DFT results

Formula; Symmetry; Case; Functional; Remark; Result
Ru(0001) surface with a 1/4 ML p(2×2) oxygen adlayer in hcp hollow sites; -; "C atom (in C3H9AlN; bonded to 3 H and N; one of 3 alike) of reacted AlH3(NMe3) (split into C3H11AlN (on O and Ru) and H (on Ru)), coverage 0.99 per nm²"; r²SCAN on r²SCAN+rVV10 geometries; other products may be lower; "ground-state QTAIM charge of C 0.25 e; range (max − min) of C 1s shifts over like atoms in the initial-state approximation 0.18 eV"
amorphous Al₂O₃ surface at a coverage of 7.2 OH per nm²; -; "C atom (bonded to 2 H and 2 C; C-C 1.48 to 1.52 Å) of intact adsorbed butanal, coverage 0.90 per nm²"; r²SCAN on r²SCAN+rVV10 geometries; "one small patch, and a learned potential made the glass; the surface is metastable, as it has a lower form"; ground-state QTAIM charge of C 0.01 e
α-cristobalite SiO₂(101) surface with 4.9 single silanol groups per nm²; -; "C atom (in a molecule with no bond to the surface; bonded to 3 H and C; one of 2 alike) of intact adsorbed SiMe3(NEt2), coverage 0.61 per nm²"; r²SCAN on r²SCAN+rVV10 geometries; -; "ground-state QTAIM charge of C 0.02 e; atoms-in-molecules (AIM) charge on C with the core vacancy present and its charge counted -1.09 e; gain in QTAIM electron population of the adsorbate due to the core hole (exaggerates the charge transfer) 0.05; range (max − min) of C 1s shifts over like atoms in the initial-state approximation 0.18 eV"
β-Ga₂O₃; C2/m; C_O, charge -2, on the O site with 4 Ga at 1.87 to 2.07 Å, atom: C with 4 Ga at 1.86 to 1.95 Å, part of the defect; r²SCAN; -; C Bader charge q (ground state) -1.52 e
uncovered (111) face of rhodium; -; "C atom (bonded to H, 2 C and Hf; one of 5 alike) of intact adsorbed HfCp(NMe2)3, coverage 1.01 per nm²"; r²SCAN on r²SCAN+rVV10 geometries; -; "ground-state QTAIM charge of C -0.21 e; range (max − min) of C 1s shifts over like atoms in the initial-state approximation 0.13 eV"
bare, unpassivated (001) surface of the C54 polymorph of TiSi₂; -; C atom (bonded to H and 2 C, and to Ti of the surface) of intact adsorbed MgCp2, coverage 0.64 per nm²; r²SCAN on r²SCAN+rVV10 geometries; "the thin slab distorts; the surface is metastable, as it has a lower form; partly dissociated, with a bond stretched by over 18%"; "ground-state QTAIM charge of C -0.26 e; atoms-in-molecules (AIM) charge on C with the core vacancy present and its charge counted -1.33 e; gain in QTAIM electron population of the adsorbate due to the core hole (exaggerates the charge transfer) 0.42"
uncovered (110) face of molybdenum; -; C atom (bonded to 2 H, C and Ga) of intact adsorbed GaEt3, coverage 0.89 per nm²; r²SCAN on r²SCAN+rVV10 geometries; at best metastable, as a reacted form is lower; "ground-state QTAIM charge of C -0.38 e; atoms-in-molecules (AIM) charge on C with the core vacancy present and its charge counted -1.18 e; gain in QTAIM electron population of the adsorbate due to the core hole (exaggerates the charge transfer) 0.59"
pristine p(2×2)-reconstructed Si(100) with buckled dimers; -; C atom (bonded to 2 H and O, and to Si of the surface) of intact adsorbed HCHO, coverage 0.85 per nm²; r²SCAN on r²SCAN+rVV10 geometries; -; "ground-state QTAIM charge of C -0.20 e; atoms-in-molecules (AIM) charge on C with the core vacancy present and its charge counted -0.81 e; gain in QTAIM electron population of the adsorbate due to the core hole (exaggerates the charge transfer) 0.38"
gallium phosphide GaP; F-43m; C_P at the (111) CTB, a rotation twin, charge -1; r²SCAN (VASP); -; "net atomic charge of C from Bader analysis, site nearest the fault plane -1.3 e; distance from C on the site closest to the fault plane to its nearest Ga neighbor 2.036 angstrom; off-site shift Δr(C) at the site closest to the fault 0.00 angstrom; Q_Bader(C), far from the fault -1.3 e; smallest carbon–gallium separation well away from the fault 2.036 angstrom; C off-site displacement (far from the fault plane) 0.01 angstrom"
gaseous (tert-butylimido)tris(diethylamido)tantalum (Ta(NtBu)(NEt2)3); -; "C atom (bonded to 3 H and C; C-C 1.52 Å; one of 6 alike), isolated molecule"; r²SCAN on r²SCAN+rVV10 geometries; -; "ground-state QTAIM charge of C 0.01 e; atoms-in-molecules (AIM) charge on C with the core vacancy present and its charge counted -1.09 e; range (max − min) of C 1s shifts over like atoms in the initial-state approximation 0.33 eV"
uncovered (111) face of copper; -; "C atom (bonded to H, 2 C and Hf; one of 5 alike) of intact adsorbed HfCp(NMe2)3, coverage 0.67 per nm²"; r²SCAN on r²SCAN+rVV10 geometries; a charge-transfer final state, so the main line may lie higher; "atoms-in-molecules (AIM) charge on C with the core vacancy present and its charge counted -1.28 e; gain in QTAIM electron population of the adsorbate due to the core hole (exaggerates the charge transfer) 0.72"
monoclinic HfO2; P21/c; C on O's site next to F on O's site, charge -1, on the O site with 4 Hf at 2.14 to 2.25 Å and the O site with 3 Hf at 2.04 to 2.14 Å, atom: C with 4 Hf at 2.11 to 2.14 Å, 1 F at 2.60 Å and 2 O at 2.68 to 2.73 Å, part of the defect; r²SCAN; -; C Bader charge q (ground state) -1.84 e
uncovered (0001) face of cobalt; -; C atom (bonded to 3 H and C) of intact adsorbed EtSH, coverage 1.19 per nm²; r²SCAN on r²SCAN+rVV10 geometries; "at best metastable, as a reacted form is lower; the hole is probably overscreened in this small cell"; "atoms-in-molecules (AIM) charge on C with the core vacancy present and its charge counted -1.11 e; gain in QTAIM electron population of the adsorbate due to the core hole (exaggerates the charge transfer) 0.50"
uncovered (110) face of tungsten; -; "C atom (in C8H10O2Ru; bonded to 2 H, C and Ru; one of 2 alike) of the adsorbed product of the step Ru(dmbd)(CO)3 → Ru(dmbd)(CO)2* + CO* (dmbd = 2,3-dimethylbutadiene), coverage 0.88 per nm²"; r²SCAN on r²SCAN+rVV10 geometries; the product may have lower forms; "ground-state QTAIM charge of C -0.10 e; atoms-in-molecules (AIM) charge on C with the core vacancy present and its charge counted -1.21 e; gain in QTAIM electron population of the adsorbate due to the core hole (exaggerates the charge transfer) 0.85; range (max − min) of C 1s shifts over like atoms in the initial-state approximation 0.21 eV"
gaseous (2,4-dimethylpentadienyl)(ethylcyclopentadienyl)ruthenium (Ru(EtCp)(dmpd)); -; "C atom (bonded to 3 H and C; C-C 1.52 Å), isolated molecule"; r²SCAN on r²SCAN+rVV10 geometries; -; "ground-state QTAIM charge of C 0.06 e; atoms-in-molecules (AIM) charge on C with the core vacancy present and its charge counted -1.11 e"
uncovered (111) face of iridium; -; "C atom (in CO; bonded to O, and to Ir of the surface) of reacted COS (split into CO (on Ir) and S (on Ir)), coverage 0.98 per nm²"; r²SCAN on r²SCAN+rVV10 geometries; other products may be lower; "ground-state QTAIM charge of C 1.02 e; atoms-in-molecules (AIM) charge on C with the core vacancy present and its charge counted 0.30 e; gain in QTAIM electron population of the adsorbate due to the core hole (exaggerates the charge transfer) 1.10"
gaseous tris(isopropylcyclopentadienyl)lanthanum (La(iPrCp)3); -; "C atom (bonded to H and 3 C; one of 3 alike), isolated molecule"; r²SCAN on r²SCAN+rVV10 geometries; -; "ground-state QTAIM charge of C 0.10 e; atoms-in-molecules (AIM) charge on C with the core vacancy present and its charge counted -1.04 e; range (max − min) of C 1s shifts over like atoms in the initial-state approximation 0.19 eV"
bare TiN(100); -; C atom (bonded to 3 H and C) of intact adsorbed MeCHO, coverage 0.86 per nm²; r²SCAN on r²SCAN+rVV10 geometries; -; ground-state QTAIM charge of C 0.01 e
β-Si3N4(0001) with 6.0 F and 6.0 NH per nm²; -; "C atom (in C2H6Al; bonded to 3 H and Al; one of 2 alike) of reacted AlMe3 (split into C2H6AlF (with F from the slab, with no bond to the surface) and CH3 (on Si)), coverage 0.67 per nm²"; r²SCAN on r²SCAN+rVV10 geometries; other products may be lower; "ground-state QTAIM charge of C -0.71 e; atoms-in-molecules (AIM) charge on C with the core vacancy present and its charge counted -1.37 e; gain in QTAIM electron population of the adsorbate due to the core hole (exaggerates the charge transfer) 0.10"
Ge(100)-(2×1) with every dimer capped by one OH and one H, the OH groups aligned on one side of the row; -; "C atom (in C3H9Si; bonded to 3 H and Si; one of 3 alike) of reacted SiMe3Cl (split into C3H9Si (on O) and Cl (with no bond to the surface)), coverage 0.78 per nm²"; r²SCAN on r²SCAN+rVV10 geometries; other products may be lower; "ground-state QTAIM charge of C -0.81 e; atoms-in-molecules (AIM) charge on C with the core vacancy present and its charge counted -1.43 e; gain in QTAIM electron population of the adsorbate due to the core hole (exaggerates the charge transfer) 0.10; range (max − min) of C 1s shifts over like atoms in the initial-state approximation 0.20 eV"
AlN(10-10) slab with each top Al terminated by a single NH₂ and each top N by a single H; -; "C atom (in C4H10AlO; bonded to 3 H and C; one of 2 alike) of the adsorbed product of the step N-H* + AlMe2(OiPr) → N-AlMe(OiPr)* + CH4, coverage 1.08 per nm²"; r²SCAN on r²SCAN+rVV10 geometries; the product may have lower forms; "ground-state QTAIM charge of C -0.01 e; atoms-in-molecules (AIM) charge on C with the core vacancy present and its charge counted -1.10 e; gain in QTAIM electron population of the adsorbate due to the core hole (exaggerates the charge transfer) 0.10"
4H-SiC; P63mc; B on C's site next to N on C's site, 4H polytype, charge 0, on the C site with 4 Si at 1.89 Å and the C site with 4 Si at 1.88 to 1.90 Å; r²SCAN; -; "Bader charge on a single C atom at 3.8 Å from the defect centre -2.73 e; average net Bader charge of 2 carbon atoms at a distance of 4.0 Å from the defect centre -2.73 e; average net Bader charge of 2 carbon atoms at a distance of 4.4 Å from the defect centre -2.73 e"
NiAl(110) (clean surface); -; C atom (bonded to 3 H and N) of intact adsorbed MeNH2, coverage 1.08 per nm²; r²SCAN on r²SCAN+rVV10 geometries; -; "ground-state QTAIM charge of C 0.28 e; atoms-in-molecules (AIM) charge on C with the core vacancy present and its charge counted -0.83 e; gain in QTAIM electron population of the adsorbate due to the core hole (exaggerates the charge transfer) 0.37"
RuAl(110) (clean surface); -; "C atom (bonded to O and Ru, and to 2 Ru and Al of the surface; one of 3 alike) of intact adsorbed tricarbonyl(1,3-cyclohexadiene)ruthenium, coverage 1.00 per nm²"; r²SCAN on r²SCAN+rVV10 geometries; -; "ground-state QTAIM charge of C 0.34 e; atoms-in-molecules (AIM) charge on C with the core vacancy present and its charge counted -0.33 e; gain in QTAIM electron population of the adsorbate due to the core hole (exaggerates the charge transfer) 1.05; range (max − min) of C 1s shifts over like atoms in the initial-state approximation 0.06 eV"
bare, unpassivated amorphous InGaZnO₄; -; "C atom (bonded to 3 H and Al; one of 2 alike) of intact adsorbed AlMe2Cl, coverage 0.86 per nm²"; r²SCAN on r²SCAN+rVV10 geometries; "one small patch, and a learned potential made the glass; at best metastable, as a reacted form is lower"; "ground-state QTAIM charge of C -0.66 e; atoms-in-molecules (AIM) charge on C with the core vacancy present and its charge counted -1.35 e; gain in QTAIM electron population of the adsorbate due to the core hole (exaggerates the charge transfer) 0.11; range (max − min) of C 1s shifts over like atoms in the initial-state approximation 0.07 eV"
hydroxylated hexagonal La₂O₃(0001) (10.0 OH/nm²); -; "C atom (in CH3O3S; bonded to 3 H and S) of the adsorbed product of the step OH* + MeSO3H → O3SMe* + H2O, coverage 0.83 per nm²"; r²SCAN on r²SCAN+rVV10 geometries; "one of several forms of this termination; the surface is metastable, as it has a lower form; the product may have lower forms; a little less sure, as it converged slowly"; "atoms-in-molecules (AIM) charge on C with the core vacancy present and its charge counted -1.20 e; gain in QTAIM electron population of the adsorbate due to the core hole (exaggerates the charge transfer) 0.09"
clean (-111) face of ZrO₂ in the monoclinic phase; -; C atom (bonded to 3 H and N, and to Zr of the surface) of intact adsorbed HfCp(NMe2)3, coverage 0.75 per nm²; r²SCAN on r²SCAN+rVV10 geometries; -; "ground-state QTAIM charge of C 0.30 e; atoms-in-molecules (AIM) charge on C with the core vacancy present and its charge counted -0.78 e; gain in QTAIM electron population of the adsorbate due to the core hole (exaggerates the charge transfer) 0.16"